a-InGaZnO4, O atom (neighbours In at 2.16 Å (which has 6 O), In at 2.19 Å (6 O), In at 2.20 Å (4 O), In at 2.24 Å (6 O); 3.47 Å from the defect) at interstitial H (charge -1; as H on metal; nearest metals Zn at 1.8 Å, In at 1.8 Å, In at 2.6 Å, In at 3.2 Å and Ga at 3.3 Å) by DFT-r2SCAN (remark: such values missed their lab check; a learned potential made the glass; usually not the lowest form at this charge; includes a lasting rearrangement of the glass) → C_Q (e²qQ/h) of ¹⁷O -1.09 MHz, quadrupolar asymmetry parameter η_Q 0.36